Calculated properties

* cubic Laves phase Co2Ta: PBEsol+DMFT largest lasting magnetic moment of any d shell in the paramagnetic regime 0.273 Bohr magnetons, largest instantaneous d-shell moment m_inst 1.499 Bohr magnetons
* LiCu3MnS4 (space group P-43m): PBEsol+DMFT largest lasting magnetic moment of any d shell in the paramagnetic regime 3.144 Bohr magnetons, largest instantaneous d-shell moment m_inst 3.425 Bohr magnetons
* FeNi5P (space group P4/mmm): PBEsol+DMFT largest lasting magnetic moment of any d shell in the paramagnetic regime 2.711 Bohr magnetons, largest instantaneous d-shell moment m_inst 2.877 Bohr magnetons
* NiPt6W (space group P4/mmm), Al replacing Pt (next to 8 Pt and 4 W), 1 in 24: PBEsol+DMFT largest lasting magnetic moment of any d shell in the paramagnetic regime 0.785 Bohr magnetons, largest instantaneous d-shell moment m_inst 1.043 Bohr magnetons
* Fe4TiZn (space group F-43m), Ga replacing Zn, 1 in 4: PBEsol+DMFT largest lasting magnetic moment of any d shell in the paramagnetic regime 1.123 Bohr magnetons, largest instantaneous d-shell moment m_inst 2.062 Bohr magnetons
* MgMoO4 (space group C2/c), S substituting for O (2-fold site), 1 in 24: PBEsol+DMFT largest lasting magnetic moment of any d shell in the paramagnetic regime 0.000 Bohr magnetons, largest instantaneous d-shell moment m_inst 1.615 Bohr magnetons
* CrCsSe2(11-20) surface (space group R-3m), 3.9 Å film: PBEsol+DMFT largest lasting magnetic moment of any d shell in the paramagnetic regime 3.179 Bohr magnetons, largest instantaneous d-shell moment m_inst 3.433 Bohr magnetons
* Ni4Zn(100) surface (space group I4/m), 8.3 Å film: PBEsol+DMFT largest lasting magnetic moment of any d shell in the paramagnetic regime 0.650 Bohr magnetons, largest instantaneous d-shell moment m_inst 1.019 Bohr magnetons, quasiparticle mass renormalisation 2.713
* Sr2Ru2O7 (space group I41/amd): PBEsol+DMFT largest lasting magnetic moment of any d shell in the paramagnetic regime 1.478 Bohr magnetons, largest instantaneous d-shell moment m_inst 2.133 Bohr magnetons
* F4Pd (space group Cmce), 2D slab, 2 layers: PBEsol+DMFT largest lasting magnetic moment of any d shell in the paramagnetic regime 0.024 Bohr magnetons, largest instantaneous d-shell moment m_inst 1.029 Bohr magnetons
* Co5Fe3 (space group P3m1), Au replacing Co (site 1 of 5), 20% Au: PBEsol+DMFT largest lasting magnetic moment of any d shell in the paramagnetic regime 2.229 Bohr magnetons, largest instantaneous d-shell moment m_inst 2.604 Bohr magnetons
* CoRh(101) surface (space group P4/mmm), 10.5 Å film: PBEsol+DMFT largest lasting magnetic moment of any d shell in the paramagnetic regime 1.322 Bohr magnetons, largest instantaneous d-shell moment m_inst 1.844 Bohr magnetons, quasiparticle mass renormalisation 2.519
* Co3Ir3NbW (space group Amm2), Ru replacing Ir (site 1 of 2), 1 in 12: PBEsol+DMFT largest lasting magnetic moment of any d shell in the paramagnetic regime 0.324 Bohr magnetons, largest instantaneous d-shell moment m_inst 1.716 Bohr magnetons
* MnCo2As2 (space group P-3m1): PBEsol+DMFT largest lasting magnetic moment of any d shell in the paramagnetic regime 3.426 Bohr magnetons, largest instantaneous d-shell moment m_inst 3.606 Bohr magnetons
* RhYZn4 (space group F-43m): PBEsol+DMFT largest lasting magnetic moment of any d shell in the paramagnetic regime 0.000 Bohr magnetons, largest instantaneous d-shell moment m_inst 1.124 Bohr magnetons
* CrPt6Y (space group P4/mmm), neutral Y-on-Pt antisite (next to 8 Pt and 4 Y), 32-atom cell: PBEsol+DMFT largest lasting magnetic moment of any d shell in the paramagnetic regime 3.845 Bohr magnetons, largest instantaneous d-shell moment m_inst 4.021 Bohr magnetons
* AlCaIr2Nb (space group I-4m2): PBEsol+DMFT largest lasting magnetic moment of any d shell in the paramagnetic regime 0.156 Bohr magnetons, largest instantaneous d-shell moment m_inst 1.723 Bohr magnetons, quasiparticle mass renormalisation 1.045
* V2Nb3Ta2C7 (space group R3m), N substituting for C (site 5 of 7), 14.3% N: PBEsol+DMFT largest lasting magnetic moment of any d shell in the paramagnetic regime 0.335 Bohr magnetons, largest instantaneous d-shell moment m_inst 1.811 Bohr magnetons
* BaGe2Mn2 (space group I4/mmm): PBEsol+DMFT largest lasting magnetic moment of any d shell in the paramagnetic regime 2.477 Bohr magnetons, largest instantaneous d-shell moment m_inst 2.959 Bohr magnetons
* hexagonal perovskite BaNiO3, Si replacing Ni, 1 in 6: PBEsol+DMFT largest lasting magnetic moment of any d shell in the paramagnetic regime 0.058 Bohr magnetons, largest instantaneous d-shell moment m_inst 1.176 Bohr magnetons
* Ag2CrO2 (space group P-3m1), (10-10) surface, 10.1 Å film: PBEsol+DMFT largest lasting magnetic moment of any d shell in the paramagnetic regime 2.900 Bohr magnetons, largest instantaneous d-shell moment m_inst 3.052 Bohr magnetons
* BaLiNb2O6 (space group P4/mmm): PBEsol+DMFT largest lasting magnetic moment of any d shell in the paramagnetic regime 0.111 Bohr magnetons, largest instantaneous d-shell moment m_inst 1.423 Bohr magnetons, quasiparticle mass renormalisation 1.137
* Ba2NiRh(11-20) surface (space group R3m), 6.4 Å film: PBEsol+DMFT largest lasting magnetic moment of any d shell in the paramagnetic regime 0.342 Bohr magnetons, largest instantaneous d-shell moment m_inst 1.059 Bohr magnetons, quasiparticle mass renormalisation 1.513
* Cr3MoRh4 (space group I4/mmm): PBEsol+DMFT (remark: not the ground state) largest lasting magnetic moment of any d shell in the paramagnetic regime 0.839 Bohr magnetons, largest instantaneous d-shell moment m_inst 2.239 Bohr magnetons, quasiparticle mass renormalisation 1.572
* Fe2LaNP (space group Cmcm): PBEsol+DMFT largest lasting magnetic moment of any d shell in the paramagnetic regime 0.601 Bohr magnetons, largest instantaneous d-shell moment m_inst 1.927 Bohr magnetons, quasiparticle mass renormalisation 1.710
* La2Ni3Si2(001) surface (space group C2/m), 5.9 Å film: PBEsol+DMFT largest lasting magnetic moment of any d shell in the paramagnetic regime 0.067 Bohr magnetons, largest instantaneous d-shell moment m_inst 0.992 Bohr magnetons, quasiparticle mass renormalisation 1.155
* CuFeSb (space group R-3m), Pd replacing Cu (6-fold site), 1 in 8: PBEsol+DMFT largest lasting magnetic moment of any d shell in the paramagnetic regime 1.200 Bohr magnetons, largest instantaneous d-shell moment m_inst 2.058 Bohr magnetons
* MnCu3Te4 (space group P-43m), neutral Mn vacancy, 32-atom cell: PBEsol+DMFT largest lasting magnetic moment of any d shell in the paramagnetic regime 3.632 Bohr magnetons, largest instantaneous d-shell moment m_inst 3.783 Bohr magnetons
* CoF6Li2Mg (space group R3): PBEsol+DMFT largest lasting magnetic moment of any d shell in the paramagnetic regime 2.929 Bohr magnetons, largest instantaneous d-shell moment m_inst 2.940 Bohr magnetons
* O6TaTi2(001) surface (space group P42/mnm), 4.5 Å film: PBEsol+DMFT largest lasting magnetic moment of any d shell in the paramagnetic regime 0.379 Bohr magnetons, largest instantaneous d-shell moment m_inst 1.269 Bohr magnetons, quasiparticle mass renormalisation 2.169
* As2BaIrRu(100) surface (space group I-4m2), 8.2 Å film: PBEsol+DMFT largest lasting magnetic moment of any d shell in the paramagnetic regime 0.325 Bohr magnetons, largest instantaneous d-shell moment m_inst 1.515 Bohr magnetons, quasiparticle mass renormalisation 1.160
* AlC3Ta2Ti2 (space group P3m1), O replacing C (site 4 of 6), 4.17% O: PBEsol+DMFT largest lasting magnetic moment of any d shell in the paramagnetic regime 0.084 Bohr magnetons, largest instantaneous d-shell moment m_inst 1.553 Bohr magnetons